First-principles data

ScRe2/ZnO(0001) interface by r²SCAN -> interfacial energy -4.19 J m⁻²
Ti3SiC2/diamond(100) interface by r²SCAN -> interfacial energy 0.32 J m⁻²
Pd5B2/4H-SiC(0001) interface by r²SCAN -> interfacial energy 1.27 J m⁻²
TaIr3/4H-SiC(0001) interface by r²SCAN -> interfacial energy 1.50 J m⁻²
Y/InP(100) interface by r²SCAN -> interfacial energy -4.04 J m⁻²
Ni2Si on InP(110) by r²SCAN -> interfacial energy 1.31 J m⁻²
NiZn/GaN(10-10) interface by r²SCAN -> interfacial energy 1.69 J m⁻²
Nb2AlC on diamond(111) by r²SCAN -> interfacial energy 2.20 J m⁻²